DFT results

[r2SCAN] amorphous InGaZnO4 (cooled at 3 K/ps), Zn atom (bonded to 4 O; 3.80 Å from the defect) at an O vacancy holding one H (charge +1; as H on metal; the missing O was bonded to 2 In and 1 Zn; nearest metals Zn at 1.8 Å, In at 2.1 Å, In at 2.1 Å, Ga at 3.3 Å and Zn at 3.5 Å) (remark: not checked against measurements; a learned potential made the glass; without the cell's charged background, about 0.2 eV higher per unit of positive charge; with the core hole its sign may differ): initial-state Zn 1s binding energy relative to the average for zinc in the defect-free film = 0.24 eV, defect-induced initial-state shift in the Zn 1s binding energy of the same atom = 0.15 eV